When an In atom (bonded to 5 O; 3.75 Å from the defect) at interstitial H (charge -1; as a hydroxyl; nearest metals Ga at 2.5 Å, In at 2.7 Å, In at 2.9 Å, In at 2.9 Å and In at 3.0 Å) in amorphous In-Ga-Zn oxide (In:Ga:Zn = 3:2:1) is calculated with LAK on r2SCAN geometries (remark: such values missed their lab check, which had only other elements; a learned potential made the glass; it may ionize in a larger cell; metals trap two of the electrons, and in HSE06 such forms are almost never as stable as charge +1; includes a lasting rearrangement of the glass), the quadrupole coupling C_Q of ¹¹⁵In is -247 MHz.
We ran r2SCAN+rVV10 on the ligand transfer F* + Ga(CH3)3 → CH3* + GaF(CH3)2, which hands CH3 to a top Hf atom (originally bonded to 6 F) on a-HfF4 (1.39 nm² slab cell) (remark: this method missed its lab check on barriers; a higher saddle may lie on the way; one site of one small amorphous model) and found that its activation barrier (from the adsorbed state) is 0.06 eV, its transition-state energy (relative to the separated reactants) is -0.92 eV and its reverse barrier (from the adsorbed products) is 0.04 eV.
When HF attack on a Ge(SiH3)(OH)2-SiH3 cluster representing SiGe with Ge–Si bond rupture in aqueous medium (with 2 extra water molecules treated explicitly, 1 mol L⁻¹ etchant, direct pathway involving no adduct) is calculated with ωB97M-V/SMD//B3LYP-D4 (remark: this method missed its lab check; ωB97M-V's barriers for Ge and SiGe are far above those from measured etch rates), the gas-phase electronic part of the Gibbs energy barrier at 25 °C is 133.8 kJ/mol, the continuum solvation part of the Gibbs energy barrier at 25 °C is -27.3 kJ/mol, the zero-point part of the Gibbs energy barrier at 25 °C is 1.4 kJ/mol, the thermal enthalpy part of the Gibbs energy barrier at 25 °C is -1.6 kJ/mol and the entropic (-TΔS) part of the Gibbs energy barrier at 25 °C is 51.6 kJ/mol.
We ran r²SCAN on an O atom (bonded to 1 In and 2 Ga at 1.90 to 2.08 Å) in amorphous ternary oxide containing indium and gallium in a mole ratio of 3 to 1 (defect-free quenched configuration #7) (remark: such values missed their lab check; a learned potential made the glass) and found that its quadrupole coupling C_Q of ¹⁷O is 5.06 MHz and its field-gradient asymmetry η is 0.27.
We ran harmonic transition-state theory on r2SCAN+rVV10//rev-vdW-DF2 on the reaction RhCp(CO)* → Rh(CO)* + (Cp)* on Rh(100) (remark: the same calculation in rev-vdW-DF2 missed its lab check on barriers) and found that its log10 of the backward rate constant in s⁻¹ (300 °C, per site at unit coverages) is 5.0.
When substitutional Pt on the Sc site in bixbyite scandium(III) oxide (Wyckoff 24d, CN = 6 (O), d_avg = 2.12 Å) is calculated with r2SCAN with HSE06 band edges (remark: spin-orbit coupling matters here, and is left out; less sure for a partly filled d or f shell; a charge may not be stable; the carriers may be the host's own; the host's gap may be too narrow), the transition level above valence band (+3/+2) is 0.29 eV and the transition level below conduction band (+3/+2) is 5.40 eV.
We ran r2SCAN+rVV10 on the reaction Si-O + HF → Si-F + H-O of one molecule with one Si-O bond in La2Si2O7 (amorphous) (product state of a bond of 1.6 Å taken as typical, attacked Si having 4 O neighbours, leaving O having 1 Si and 2 La neighbours at 124° and 134° from the bond) (remark: a learned potential made the glass; other bonds change too; the molecule splits at another bond first) and found that its Bader charge of the attacked Si is 3.23 e, its Bader charge of the leaving O is -1.32 e, its Bader charge of the molecule's F is -0.87 e and its Bader charge of the transferred H is 0.59 e.
We ran r2SCAN+rVV10 on a free-standing (100) film of 6 cation layers cut from θ (C2/m) Al2O3 (indexed on a 11.8 × 2.9 × 5.6 Å cell, 2×1 cell, with 1 × (3 O replaced by 2 N) on each face per 33 Å² cell) (remark: not checked against measurements) and found that its effective coordination number in cation layer 1 (counted from the surface, mean of both faces) is 3.8, its effective coordination number in cation layer 2 (counted from the surface, mean of both faces) is 4.5 and its effective coordination number in cation layer 3 (counted from the surface, mean of both faces) is 4.9.